rutile GeO2, Mo dopant on a Ge site, charge 0, spin 1, about D2h symmetry, nucleus: Ge with 6 O at 1.88 to 1.90 Å, 3.45 Å from the atom with the most spin, mean of 4 alike; hybrid DFT (HSE06); quadrupole coupling eQVzz/h of ⁷³Ge 14.0 MHz; field-gradient asymmetry η 0.09; net spin on the atom (in its Voronoi cell) 0.004 electrons; net s spin on the atom (in its PAW sphere) 0.003 electrons; net p spin on the atom (in its PAW sphere) 0.002 electrons; net d spin on the atom (in its PAW sphere) 0.001 electrons